| Formula | Symmetry | System | Functional | Remark | Result |
|---|---|---|---|---|---|
| hydroxylated m-HfO₂(001) slab with 7.6 bridge-bonded OH per nm² of surface | - | N atom (in C12H29N3Ta; bonded to 2 C and Ta, and to Hf of the surface) of the adsorbed product of the step O-H* + Ta(NtBu)(NEt2)3 → O-Ta(NtBu)(NEt2)2* + HNEt2, surface coverage 0.95 nm⁻² | r²SCAN ΔSCF on r²SCAN+rVV10 geometries | its lab check passed, but had no case like this; the product may have lower forms | binding energy Eb of the nitrogen 1s level with respect to the vacuum level of the surface without adsorbates (calibrated to one measured line) 402.74 eV |
| P42/nmc Hf₀.₅Zr₀.₅O₂ containing 6.25 cation% La, 6.25 cation% Gd and compensating vacancies on 3.12% of O sites | - | cell and ions relaxed to zero stress, single Hf₁₄Zr₁₄La₂Gd₂O₆₂ SQS cell | DFT (LDA) | not checked against measurements | smallest of the three pseudocubic lattice parameters 5.081 Å; median of the three pseudocubic lattice parameters 5.082 Å; max(apc, bpc, cpc) 5.114 Å |
| Ga-Zn-O in the amorphous phase (Ga:Zn at. ratio 1:5) | - | Zn atom (bonded to 4 O at 1.93 to 2.02 Å), quenched structure 7, no defects | r²SCAN with semicore states | such values missed their lab check; a learned potential made the glass; the sign means little, as η is near 1 | C_Q (e²qQ/h) of ⁶⁷Zn -16.2 MHz |
| bare GaN(10-10) | - | surface Ga atom (bonded to 3 N, and to P of the adsorbate; 0.1 Å below the adsorbate-free surface's top heavy atom) beside intact adsorbed PH3, coverage 1.01 per nm² | HSE06 ΔSCF on r²SCAN+rVV10 geometries | its lab check passed, but had no case like this; its calibration, in a metal, may not carry over | binding energy Eb of the gallium 2p3/2 level with respect to the vacuum level of the surface without adsorbates (calibrated to one measured line) 1121.95 eV |
| bare wurtzite ZnO(10-10) | - | Cl atom (in ClF2; bonded to 2 F, and to O of the surface) of reacted ClF3 (split into ClF2 (on O and Zn) and F (on Zn)), coverage 0.75 per nm² | r²SCAN ΔSCF on r²SCAN+rVV10 geometries | not checked against measurements; other products may be lower; less sure, as electrons probably drifted into a level that the hole pulls down; functionals disagree widely | Cl 2p3/2 CLS relative to Cl coordinated to 3 F in an isolated ClF₃ molecule -4.27 eV; screening contribution to the Cl 2p3/2 binding energy shift with respect to Cl bound to 3 F atoms in gaseous ClF₃ -3.63 eV |
| Ga-Zn-O in the amorphous phase (Ga:Zn at. ratio 2:1) | - | O atom (bonded to 2 Ga and 2 Zn at 1.99 to 2.13 Å), quenched structure 4, no defects | r²SCAN with semicore states | such values missed their lab check; a learned potential made the glass | electric quadrupole coupling constant C_Q of the O-17 nucleus 2.30 MHz |
| amorphous Si₃N₄ slab bearing 4.3 NH₂ and 4.3 NH per square nanometer of surface | - | etch step (*N)3Si(NH2) + HF(g) + H2O(g) → (*N)2SiF(NH2) + *NH + H2O(g) (HF breaking the Si-N back bond, with H2O as the proton's relay), at the Si atom initially coordinated to four N atoms at 1.72, 1.75, 1.77 and 1.77 Å, breaking the 1.77 Å bond, 1.16 nm² supercell | r²SCAN+rVV10 | this method missed its lab check on barriers; a higher saddle may lie on the way; a lower path may exist; its edge-sharing tetrahedra may be unusually reactive; one patch of a glass that a learned potential made; one site of one small amorphous model; the surface is metastable, as it has a lower form | transition-state energy relative to the separated reactants 0.27 eV |
| baddeleyite (zirconium dioxide) | - | point defect Ni_Zr, charge 0, spin 1, about C1 symmetry, nucleus: O with 1 Ni at 2.10 Å and 3 Zr at 2.10 to 2.22 Å, 2.1 Å from the atom with the most spin | r²SCAN on HSE06 geometries | a lower, rearranged state exists; in a test radical the isotropic part was over 25% off the all-electron value | ¹⁷O hyperfine coupling (Axx + Ayy + Azz)/3 -28.7 MHz; A_dip(¹⁷O) (A∥ = A_iso + 2A_dip) -6.72 MHz |
| cubic diamond (carbon) | - | Ge_C-Cᵢ pair, charge -1, spin 1/2, about Cs symmetry, nucleus: C with 3 C at 1.40 to 1.44 Å and 1 Ge at 1.81 Å, 1.4 Å from the atom with the most spin | r²SCAN on HSE06 geometries | in a test radical the isotropic part was over 25% off the all-electron value | isotropic ¹³C hyperfine coupling constant -29.7 MHz; b(¹³C) (where A∥ = a + 2b) -1.25 MHz |
| fluorinated monoclinic ZrO2(-111), with 18.0 F per nm² | - | reaction Zr* + 4 F* + 2 NH3(g) → Zr vacancy + ZrF4(NH3)2(g) at a top Zr atom (originally bonded to 6 F; already out on the surface, 6.4 Å from its lattice site), in a rebuilt form of the surface, 1.33 nm² cell | r²SCAN+rVV10 | not checked against measurements; the last uptake includes an O atom's return to its site; the surface has many rebuilt forms, and lower ones may exist; the surface is metastable, as it has a lower form | net reaction energy per atom removed 0.61 eV |
| homogeneous gas-phase protolytic reaction between TaI₅ and H₂O₂ producing Ta(OOH)I₄ and HI | - | - | ωB97M-V//ωB97X-D3(BJ) | - | Eckart κ(T) for the highest transition state at T = 100 °C 1.6; Eckart κ(T) for the highest transition state at T = 200 °C 1.4; Eckart κ(T) for the highest transition state at T = 300 °C 1.2; Eckart κ(T) for the highest transition state at T = 400 °C 1.2 |
| 4H-SiC | P63mc | Os on Si's site, 4H polytype, charge -1, spin 1/2, on the hexagonal site of Si, about Cs symmetry, nucleus: C with 4 Si at 1.88 to 1.90 Å, 4.77 Å from the atom with the most spin | DFT-HSE06 | - | isotropic ¹³C hyperfine coupling constant 15.1 MHz; b(¹³C) (where A∥ = a + 2b) 0.72 MHz; ∫(ρ↑ − ρ↓) dV over the atom's Voronoi cell 0.009 electrons; spin-up minus spin-down s occupation in the atom's PAW sphere 0.002 electrons; p contribution to the site's PAW-sphere spin magnetisation 0.004 electrons |
| AlAs (aluminum arsenide) | #216 | [111] tensile test at a constant confining pressure of 8 GPa, other stresses relaxed, stress and strain measured from the hydrostatically compressed state | DFT-r2SCAN | - | smallest aluminum–arsenic separation at maximum stress between atoms that were neighbours at zero strain 2.41 Å; maximum Al–As bond length at peak stress (bonds as defined in the unstrained crystal) 2.85 Å |
| In-Ga-O in the amorphous phase (In:Ga at. ratio 1:5) | - | In atom (bonded to 5 O; 2.50 Å from the defect) at an O vacancy (charge +2; the missing O was bonded to 2 In and 2 Ga; nearest metals Ga at 1.7 Å, Ga at 2.2 Å, In at 2.5 Å, In at 2.9 Å and Ga at 3.1 Å) | DFT-r2SCAN | such values missed their lab check, which had only other elements; a learned potential made the glass; includes a lasting rearrangement of the glass | indium-115 quadrupolar coupling C_Q 177 MHz; asymmetry parameter η of the electric field gradient tensor 0.31 |
| rearranged amorphous SiO₂ with F | - | one impact of a neutral 35 eV Ar atom, incident along the normal, aimed at a point 0.1 Å from the highest atom, which is F, on a line that passes 0.10 Å from F 0.8 Å above the top and 1.02 Å from Si 0.4 Å below the top, slab at 0 K, depths below the host's highest atom, negative above it | r²SCAN molecular dynamics | the total energy wasn't well conserved; one trajectory, not a mean; a learned potential made the glass | kinetic energy of the substrate at t = 55.7 fs 22.03 eV; kinetic energy of the substrate at t = 81.7 fs 21.50 eV; kinetic energy of the substrate at t = 230.4 fs 10.06 eV; kinetic energy of the substrate at t = 402.4 fs 7.06 eV; kinetic energy of the substrate at t = 588.4 fs 4.77 eV; kinetic energy of the substrate at t = 831.4 fs 2.91 eV |
| amorphous InGaZnO₄ surface with 6.9 OH groups per nm² | - | band of the O-H stretch of OH bonded to Ga (one mode per cell) at the reacting site after the step O-MoO2Cl* + H2O → O-MoO2(OH)* + HCl (earlier: MoO2Cl2 binds at O-H and loses Cl as HCl), 1.2 nm² surface cell | DFT-PBEsol | not checked against measurements; one small patch, and a learned potential made the glass; the product may have lower forms; rough, from few k-points | sum of the two in-plane components of the infrared intensity per cell 53 km/mol |
| H adsorbed at the Ni termination of δ-Ni₂Si(100) (b < a < c axis convention) in the presence of 5.7 pre-adsorbed I per nm² | - | supercell area of 1.05 nm² | RPBE//rev-vdW-DF2 | the same calculation in rev-vdW-DF2 missed its lab check on clean surfaces | reaction energy of formation from gaseous H₂ 0.05 eV; ΔE_ads relative to the clean surface (positive = weaker adsorption) 0.23 eV |
| polar orthorhombic (Pca21) ZrO₂ with Tm on 6.25% of the cation sites and compensating vacancies on 1.56% of the O sites | - | cell and ions relaxed to zero stress, single Zr₃₀Tm₂O₆₃ SQS cell | r²SCAN+rVV10 | not checked against measurements | Hill-averaged bulk modulus 208 GPa; polycrystalline shear modulus in the Hill approximation 100 GPa |
| reactant complex of the gas-phase ligand exchange Co(tmeda)Cl2 + SiH2Cl2 → CoH(tmeda)Cl + SiHCl3 | - | quartet; tmeda: tetramethylethylenediamine | ωB97X-D3(BJ) | - | ΔS with respect to the free reactants at 298 K and 1 bar -162.3 J/(mol K); Σq_Hirshfeld (atoms of reactant 1) 0.04 e; net spin population (α − β) on the first reactant moiety 2.99 |
| Sn–O bond cleavage in Sn(OH)₃-OSn(OH)₃ (a cluster model of SnO₂) by HF₂⁻ in aqueous solution | - | plus 6 explicit H2O, etchant conc. 1 M, route beginning with attachment of the incoming group to the metal | B3LYP-D4/C-PCM | this method missed its lab check; the metal has fewer neighbors than in many solids, so may react far more easily than its film; the metal may hold too few waters; ωB97M-V's barriers on metals are below measured ones; forms with a further bridge, which can be much lower, were left out | ΔG at 25 °C from the lower to the upper of the two points defining the ωB97M-V barrier 55.0 kJ mol⁻¹ |
| amorphous Al3O3N | - | reaction Al-N + H2 → Al-H + H-N of one molecule with one Al-N bond, at one 1.97 Å bond picked as typical, with the attacked Al bonded to 3 O and 2 N, and the leaving N to 4 Al at angles of 88°, 98° and 124° to the bond | r²SCAN+rVV10 | this method missed its lab check on reaction energies; a learned potential made the glass; other bonds change too; the search is unsure in glasses with a metal | energy of reaction from the separated gas molecule and glass, negative when energetically favored 2.10 eV |
| OH-terminated MgO(111) with a bridging OH density of 13.1 nm⁻² | - | surface O atom (bonded to H and 2 Mg, and to Si of the adsorbate; donating an H bond to Cl; 0.3 Å above the adsorbate-free surface's top heavy atom; one of 2 alike) beside reacted SiH2Cl2 (split into SiH2 (on O) and 2 × Cl (with no bond to the surface)), surface coverage 1.09 nm⁻² | PBEsol ΔSCF on r²SCAN+rVV10 geometries | its lab check passed, but had no case like this; other products may be lower | binding energy Eb of the oxygen 1s level with respect to the vacuum level of the surface without adsorbates (calibrated to one measured line) 534.97 eV; O 1s relative binding energy (substrate line set to zero) 2.61 eV |
| IrAl | #221 | vacancy-assisted Ni migration, Ir-site substitutional–vacancy pair, vacancy also on the Ir site | DFT-r2SCAN | not checked against measurements; the ideal crystal is unstable in this method; an upper bound; activation energies built on it missed their lab check | migration energy for three-dimensional diffusion 4.70 eV; peak energy of the highest impurity–vacancy exchange step, measured from the most strongly bound impurity–vacancy pair 2.53 eV |
| amorphous mixed oxide of indium, gallium and zinc in the atomic proportions 2:1:2 | - | O atom (bonded to 2 In and 1 Ga; 2.88 Å from the defect) at interstitial H (charge +1; as a hydroxyl; nearest metals Zn at 2.5 Å, Zn at 2.5 Å, Ga at 2.5 Å, In at 2.7 Å and In at 3.2 Å) | DFT-r2SCAN | such values missed their lab check; a learned potential made the glass | electric quadrupole coupling constant C_Q of the O-17 nucleus 4.29 MHz; asymmetry parameter η of the electric field gradient tensor 0.50 |